First-principles data

B2NP [Pmc21], (100)-plane biaxial strain: -1.2%; r²SCAN; strain energy Es: 5.460 meV/atom; direction-averaged in-plane stress σip (positive for tension): -8.197 GPa
Ti2PtPd [Cmmm]; PET-MAD-S 1.6 (machine-learned potential) (remark: without LO-TO splitting); highest phonon wavenumber at q = 0 (without LO–TO splitting): 254 cm⁻¹
IrAgCu3 [Cm], (001)-plane biaxial strain: +3.6%; r²SCAN (remark: without LO-TO splitting); highest phonon wavenumber at q = 0 (without LO–TO splitting): 244 cm⁻¹
NiCu3Ag2 [P-3m1], -1% [0001] uniaxial strain; HSE; lowest zone-center optical phonon frequency (negative if imaginary): 46.65 cm⁻¹
kesterite Ag2ZnSiS4; SevenNet-0 (machine-learned potential); lowest zone-center optical phonon frequency (negative if imaginary): 36.65 cm⁻¹
Sr2Cu2Al [Immm]; HSE (remark: without LO-TO splitting); highest phonon wavenumber at q = 0 (without LO–TO splitting): 277 cm⁻¹
LaGa2Al2 [Fmmm]; HSE; V/N: 20 Å³/atom
yttrium sesquitelluride [R-3c]; MVS; calculated direct gap Eg,dir: 1.951 eV
BaCd2S3 [Immm]; PET-OMat-S (machine-learned potential); lowest zone-center optical phonon frequency (negative if imaginary): -138.7 cm⁻¹
Mg2LaCu2 [I4/mmm]; GGA-PBEsol; electron-phonon resistivity at 300 K: 17 μΩ cm
HfTiIr4Zn2 [P4/mmm]; optB88-vdW (remark: doubtful: it includes the strain energy of another functional's geometry); formation enthalpy: -0.7 eV atom⁻¹
ScV3Ru4 [P4/mmm]; GGA-PBEsol; elastic tensor component C33: 384.8 GPa; elastic tensor component C44: 92.91 GPa; Poisson's ratio from the Hill-averaged bulk and shear moduli: 0.320; longitudinal sound velocity vl (polycrystalline): 6.402 km s⁻¹; polycrystalline shear wave velocity: 3.295 km s⁻¹; ΘD (elastic): 459.1 K
Cs2Rb2Au2AsP [Pm]; AM05 (remark: doubtful: it includes the strain energy of another functional's geometry); mixing enthalpy with respect to Ama2 CsRbAuP and Ama2 CsRbAuAs: -0.272 meV/atom
AlB3SbAs3 [Cm]; r²SCAN; average distance from As to its 4 nearest neighbors: 2.216 angstrom; average distance from Sb to its 4 nearest neighbors: 2.311 angstrom
titanium tritelluride [P21/m]; LDA (VWN); near-Fermi-level density of states (DOS, window half-width ≈ 0.4 eV): 0.405 states/eV per atom
Hf2V3Pt [R-3m], +1.5% uniaxial strain along [0001]; r²SCAN; lattice parameter a: 5.055 angstrom; lattice constant c: 13.29 angstrom; density ρ: 11.94 g/cm^3; mean distance to the closest neighbouring atom: 2.696 angstrom; shortest Hf nearest-neighbour distance: 2.970 angstrom; longest Hf bond length in the first coordination shell: 3.326 angstrom